First-principles data

Compound	Symmetry	Method	Result
YCoIr intermetallic	Imma, orthorhombic	DFT-r2SCAN	site moments (Y) -0.12 μB; site moments (Co) 1.83 μB; site moments (Ir) 0.27 μB
Mg16MoAl12	R3m	DFT-r2SCAN	site moments (Mo) 0.58 μB
rubidium sodium neptunium bromide RbNaNp₂Br₈	P1̄, triclinic	r2SCAN+rVV10	site moments (Np) 3.74 μB
cesium manganese thorium sulfide CsMnThS₃	Cmcm, orthorhombic	r2SCAN+rVV10	site moments (Mn) 3.70 μB; site moments (Th) -0.07 μB
strontium calcium germanide Sr₂CaGe₂	P4/mbm, tetragonal	DFT-r2SCAN	site moments (Sr) 0.04 μB; site moments (Ca) 0.07 μB
C14H38N4NiO10	P-1	r2SCAN+rVV10	site moments (Ni) 1.61 μB
Ti₃Co₂Cu intermetallic	P4/mmm, tetragonal	DFT-r2SCAN	site moments (Co) 1.47 μB; site moments (Cu) -0.09 μB
rubidium silver uranium selenide Rb₃AgU₂Se₆	C2/m, monoclinic	r2SCAN+rVV10	site moments (U) 2.05 μB
potassium lithium plutonium chloride KLiPuCl₅	C2/c, monoclinic	r2SCAN+rVV10	site moments (Pu) 4.71 μB
CrNb3S6	P6322	DFT-r2SCAN	site moments (Cr) 2.84 μB
iron nickel ruthenium phosphide Fe₂NiRuP₂	Pmc2₁, orthorhombic	DFT-r2SCAN	site moments (Ni) 0.13 μB; site moments (Ru) 0.09 μB
zinc nickel iron oxide ZnNiFe₄O₈	R3m, rhombohedral	r2SCAN+U	site moments (Zn) 0.03 μB; site moments (Ni) -1.62 μB